Computed values

Compound	Symmetry	Method	Remark	Pugh's ductility index (B/G)	Longitudinal wave speed c_L [km s⁻¹]	Transverse speed of sound [km s⁻¹]	Mean sound velocity v_m [km s⁻¹]	Debye temperature θ_D [K]	Minimum lattice thermal conductivity [W m⁻¹ K⁻¹]
La₅Bi₄S	Immm, no. 71	r²SCAN+rVV10	metallic, and in good metals electrons carry most of the heat	1.76	3.64	2.07	2.30	211	0.41
Pt₂AuSn₄	R-3m, no. 166	r²SCAN	metallic, and in good metals electrons carry most of the heat	3.80	3.52	1.56	1.76	186	0.47